Relaxed structures from a DFT study of vanadium (V, which isn't a vacancy) on B's site in BN (F-43m)

They can include metastable forms, forms that only their symmetry keeps from distorting, and reference structures, such as a clean host or a free molecule. Many lattices were held, and may come from another functional. Learned potentials proposed many of the starting structures, and made any amorphous part.

A supercell with the defect (107 B, 108 N and 1 V atoms, charge +2), relaxed in r2SCAN:
216
Lattice="0 10.8294 0 -10.8294 0 0 0 0 10.8294" pbc="T T T"
B -7.204 0 0
B -3.625 0 0
B -5.415 1.809 0
B -1.865 1.865 0.019
B -3.626 3.626 0.004
B 0 3.625 0
B -9.02 5.415 0
B -5.415 5.415 0
B -1.809 5.415 0
B -7.203 7.203 0.004
B 0 7.204 0
B -8.965 8.965 0.02
B -5.415 9.02 0
N -6.316 0.903 0.903
N -2.716 0.907 0.907
N -8.103 2.727 0.904
N -4.516 2.711 0.905
N -0.907 2.715 0.907
N -9.927 4.513 0.903
N -6.314 4.516 0.903
N -2.711 4.516 0.905
N -8.119 6.313 0.905
N -4.516 6.313 0.903
N -0.903 6.316 0.903
N -9.923 8.114 0.907
N -6.314 8.118 0.905
N -2.726 8.103 0.903
N -8.114 9.923 0.907
N -4.514 9.926 0.903
N -9.819 1.01 1.013
N -1.008 9.822 1.008
B -5.415 0 1.809
B -7.203 1.811 1.811
B -3.626 1.817 1.817
B -9.019 3.626 1.811
B -5.415 3.615 1.809
B -1.817 3.626 1.817
B -7.215 5.414 1.809
B -3.615 5.415 1.809
B 0 5.415 1.809
B -9.012 7.203 1.817
B -5.414 7.215 1.809
B -1.811 7.204 1.811
B -7.204 9.012 1.817
B -3.626 9.019 1.811
B -1.864 0.02 1.864
B -0.02 1.864 1.865
B -10.809 8.965 1.865
B -8.965 10.81 1.865
N -8.103 0.903 2.727
N -4.516 0.904 2.711
N -0.907 0.907 2.716
N -9.926 2.727 2.727
N -6.316 2.709 2.71
N -2.711 2.711 2.712
N -8.12 4.514 2.71
N -4.513 4.513 2.709
N -0.905 4.516 2.711
N -9.925 6.313 2.711
N -6.316 6.316 2.709
N -2.709 6.316 2.71
N -8.118 8.118 2.712
N -4.514 8.12 2.71
N -0.903 8.103 2.726
N -9.923 9.922 2.716
N -6.314 9.925 2.711
N -2.726 9.926 2.726
B -3.626 0.004 3.626
B 0 0 3.625
B -9.018 1.811 3.626
B -5.415 1.809 3.615
B -1.817 1.817 3.626
B -7.217 3.613 3.613
B -3.615 3.615 3.615
B -0.003 3.626 3.626
B -9.021 5.414 3.615
B -5.415 5.415 3.612
B -1.809 5.415 3.615
B -10.826 7.204 3.626
B -7.214 7.214 3.615
B -3.613 7.217 3.613
B -9.012 9.012 3.626
B -5.414 9.021 3.615
B -1.811 9.019 3.626
B -7.203 10.826 3.626
N -9.927 0.903 4.513
N -6.314 0.903 4.516
N -2.711 0.904 4.516
N -8.12 2.709 4.514
N -4.513 2.709 4.513
N -0.905 2.711 4.516
N -9.926 4.516 4.516
N -6.317 4.513 4.513
N -2.709 4.513 4.513
N -8.12 6.316 4.514
N -4.513 6.317 4.513
N -0.903 6.313 4.516
N -9.925 8.118 4.516
N -6.316 8.12 4.514
N -2.709 8.12 4.514
N -8.119 9.925 4.516
N -4.516 9.926 4.516
N -0.903 9.926 4.513
B -9.02 0 5.415
B -5.415 0 5.415
B -1.809 0 5.415
B -7.215 1.809 5.414
B -3.615 1.809 5.415
B 0 1.809 5.415
B -9.021 3.615 5.414
B -5.415 3.612 5.415
B -1.809 3.615 5.415
B -7.217 5.415 5.415
B -3.612 5.415 5.415
B 0 5.415 5.415
B -9.021 7.215 5.415
B -5.415 7.217 5.415
B -1.809 7.215 5.414
B -7.215 9.021 5.415
B -3.615 9.021 5.414
B 0 9.02 5.415
N -8.119 0.904 6.314
N -4.516 0.903 6.313
N -0.903 0.903 6.316
N -9.925 2.711 6.314
N -6.316 2.709 6.316
N -2.71 2.709 6.316
N -8.12 4.513 6.316
N -4.513 4.513 6.317
N -0.903 4.516 6.313
N -9.926 6.313 6.314
N -6.317 6.317 6.317
N -2.709 6.316 6.316
N -8.12 8.12 6.316
N -4.513 8.12 6.316
N -0.905 8.118 6.314
N -9.927 9.926 6.316
N -6.314 9.926 6.314
N -2.711 9.925 6.314
B -7.203 0.004 7.203
B 0 0 7.204
B -9.012 1.817 7.203
B -5.414 1.809 7.215
B -1.811 1.811 7.203
B -10.826 3.626 7.203
B -7.214 3.615 7.214
B -3.613 3.613 7.217
B -9.021 5.415 7.215
B -5.415 5.415 7.217
B -1.809 5.414 7.215
B -7.217 7.217 7.217
B -3.615 7.214 7.214
B -0.004 7.203 7.203
B -9.019 9.019 7.204
B -5.415 9.021 7.215
B -1.817 9.012 7.203
B -3.626 10.826 7.203
N -9.923 0.906 8.115
N -6.314 0.904 8.119
N -2.727 0.903 8.103
N -8.118 2.711 8.118
N -4.514 2.71 8.12
N -0.904 2.727 8.103
N -9.925 4.516 8.119
N -6.316 4.513 8.12
N -2.71 4.514 8.12
N -8.12 6.315 8.12
N -4.513 6.316 8.12
N -0.905 6.313 8.119
N -9.926 8.102 8.103
N -6.316 8.12 8.12
N -2.712 8.118 8.118
N -8.103 9.926 8.103
N -4.516 9.925 8.119
N -0.907 9.923 8.114
B -8.965 0.019 8.965
B -5.415 0 9.02
B -7.204 1.817 9.012
B -3.626 1.811 9.018
B -10.81 1.865 8.964
B -9.012 3.626 9.012
B -5.414 3.615 9.021
B -1.811 3.626 9.019
B -7.215 5.415 9.021
B -3.615 5.414 9.021
B 0 5.415 9.02
B -9.019 7.203 9.019
B -5.415 7.215 9.021
B -1.817 7.203 9.012
B -7.204 9.019 9.019
B -3.626 9.012 9.012
B -0.02 8.965 8.965
B -1.865 10.81 8.965
N -1.013 1.01 9.819
N -9.82 9.817 9.82
N -8.115 0.906 9.923
N -4.514 0.903 9.927
N -9.923 2.715 9.923
N -6.314 2.711 9.925
N -2.727 2.727 9.926
N -8.119 4.516 9.925
N -4.516 4.516 9.926
N -0.903 4.513 9.927
N -9.927 6.316 9.927
N -6.314 6.313 9.926
N -2.711 6.313 9.925
N -8.103 8.102 9.926
N -4.516 8.118 9.925
N -0.907 8.114 9.923
N -6.316 9.926 9.927
N -2.716 9.923 9.923
V -10.828 0.003 10.827
B -8.965 1.865 10.81
B -7.203 3.626 10.826
B -3.626 7.203 10.826
B -1.864 8.965 10.809
